{"formula": "magnesium tin oxide MgSn2O3", "sg": "#59", "case": "2D form, 1 layer", "xc": "r2SCAN+rVV10", "ionisation energy [eV]": 5.5}
{"formula": "BiSbSn2Te5(010) surface", "sg": "#8", "case": "9.3 Å film", "xc": "DFT (r2SCAN)", "ionisation energy [eV]": 4.6}
{"formula": "Mg2Cd3Se2Te3", "sg": "Imm2", "case": "(100) surface, 8.9 Å film", "xc": "DFT (LDA)", "remark": "doubtful: the cells may differ in a second way, such as a distortion that only some of them made, so their differences needn't come from the stated change", "ionisation energy [eV]": 5.6}
{"formula": "Al2As2InN(010) surface", "sg": "#8", "case": "5.6 Å film", "xc": "DFT (r2SCAN)", "ionisation energy [eV]": 5.2}
{"formula": "calcium magnesium fluoride CaMgF4", "sg": "#15", "case": "(010) surface plane, 10.8 Å film", "xc": "DFT (r2SCAN)", "ionisation energy [eV]": 9.4}
{"formula": "HIOPb", "sg": "#12", "case": "2D form, 2 layers", "xc": "HISS", "ionisation energy [eV]": 6.5}
{"formula": "YbZn2As2", "sg": "P-3m1", "case": "(11-20) surface, 8.3 Å film", "xc": "r2SCAN+SOC", "ionisation energy [eV]": 3.4}
{"formula": "MgCdSeTe", "sg": "R3m", "case": "(11-20) surface, 4.4 Å film", "xc": "HISS+SOC", "ionisation energy [eV]": 6.6}
{"formula": "calcium tin telluride CaSn2Te3", "sg": "#164", "case": "(11-20) surface plane, 6.7 Å film", "xc": "hybrid DFT (HSE06)", "ionisation energy [eV]": 4.5}
{"formula": "C3GeSi4(110) surface", "sg": "#26", "case": "8.6 Å film", "xc": "PBEsol+D3(BJ)", "ionisation energy [eV]": 5.3}
{"formula": "AlPo2Tl(101) surface", "sg": "#140", "case": "10.7 Å film", "xc": "hybrid DFT (HSE06)", "ionisation energy [eV]": 4.8}
{"formula": "Mo3S5Te", "case": "P-for-S substitution (site 3 of 5) in a sheet, 1 in 15", "xc": "hybrid DFT (HSE06)", "remark": "doubtful", "ionisation energy [eV]": 5.6}
{"formula": "tetragonal AuBr3Cs perovskite(100) surface", "sg": "#139", "case": "11.5 Å film", "xc": "HSE06@PBE", "ionisation energy [eV]": 6.7}
{"formula": "CoPSe (cobalt phosphoselenide)", "sg": "#61", "case": "(001) surface plane, 11.1 Å film", "xc": "DFT (r2SCAN)", "ionisation energy [eV]": 5.1}
{"formula": "GeMoO4(110) surface", "sg": "#109", "case": "6.8 Å film", "xc": "hybrid DFT (HSE06)", "remark": "doubtful: this k-mesh is coarse for a metal", "ionisation energy [eV]": 6.4}
{"formula": "C4Si3Ti(010) surface", "sg": "#8", "case": "4.7 Å film", "xc": "DFT (PBEsol)", "ionisation energy [eV]": 4.8}
{"formula": "Pb2SnS3", "sg": "Pmmn", "case": "(010) surface, 18.6 Å film", "xc": "BLYP", "ionisation energy [eV]": 4.1}
{"formula": "Br2CsF2Rb(110) surface", "sg": "#107", "case": "11.8 Å film", "xc": "hybrid DFT (HSE06)", "ionisation energy [eV]": 6.6}
{"formula": "SiS2 (silicon(IV) sulfide)", "case": "slab cut parallel to the (010) plane, about 12 Å thick, with Se for the outermost S", "xc": "HISS", "ionisation energy [eV]": 7.3}
{"formula": "cesium strontium tin selenide Cs2SrSn2Se4", "sg": "#12", "case": "(010) surface plane, 4.2 Å film", "xc": "PBEsol+D3", "remark": "doubtful: the cells may differ in a second way, such as a distortion that only some of them made, so their differences needn't come from the stated change", "ionisation energy [eV]": 4.3}
{"formula": "InLi2SbSe4(100) surface", "sg": "#119", "case": "11.1 Å film", "xc": "DFT (LDA)", "ionisation energy [eV]": 4.9}
{"formula": "In2Ti2O7", "sg": "C2/m", "case": "(110) surface, 15.6 Å film", "xc": "WC", "ionisation energy [eV]": 7.0}
{"formula": "GaMgNO(100) surface", "sg": "#29", "case": "8.4 Å film", "xc": "hybrid DFT (HSE06)", "ionisation energy [eV]": 5.7}
{"formula": "sodium dysprosium selenide NaDySe2", "sg": "#166", "case": "(11-20) surface plane, 4.1 Å film", "xc": "PBEsol+SOC", "ionisation energy [eV]": 4.9}